Computed values

Crystal & Space group & Case & Functional & Remark & net spin magnetic moment per cell [μB] & max. atomic spin moment m$_{s}$ [μB] \\
\hline
alpha-PbO2-type tin dioxide & Pbcn, orthorhombic & Na on the Sn site, 1 in 8 & r2SCAN meta-GGA & - & 3 & 0.694 \\
TlK$_{2}$AsCl$_{6}$ & R3, rhombohedral & Sr on the K site (site 1 of 2), 1 in 6 & r2SCAN meta-GGA & - & 1 & 0.432 \\
MgSc2GeO6 & R3 & neutral Mg-on-Sc antisite (site 1 of 2), 40-atom cell & mTASK & - & 1 & 0.139 \\
Sn$_{2}$ZnNa$_{2}$S$_{6}$ & Fdd2, orthorhombic & Hg on the Na site, 1 in 8 & r2SCAN meta-GGA & - & 1 & 0.320 \\
YBaF$_{5}$ & P4/mmm, tetragonal & Ti on the Y site, 1 in 4 & r2SCAN meta-GGA & - & 1 & 0.925 \\
Sn$_{4}$TiS$_{7}$Se$_{3}$ & P3m1, trigonal & P on the Se site (site 1 of 3), 16.7% P & DFT-LDA & doubtful & 0.049 & 0.016 \\
Bi$_{2}$ScLaO$_{6}$ & R3, rhombohedral & Sn on the Bi site (site 2 of 2), 1 in 6 & r2SCAN+D3(BJ)-ATM & - & 1 & 0.173 \\
Cr$_{2}$PbK$_{2}$O$_{8}$ & R$\bar{3}$m, rhombohedral & neutral O-site vacancy (site 2 of 2), 26-atom cell & r2SCAN+rVV10 & - & 2 & 1.250 \\